formula; case; theory; d(Nb–Si) [Å]; minimum center–ligand bond length r(Nb–F) [Å]; maximum centre-to-ligand Nb–F distance [Å]; min ∠F-Nb-F [degrees]; widest F–Nb–F angle [degrees]; F-Nb-Si bond angle (min.) [degrees]
gaseous Nb(SiH3)F4⁻; doublet, anion of: tetrafluoro(silyl)niobium; ωB97X-D3(BJ); 2.603; 1.891; 1.983; 89; 175; 92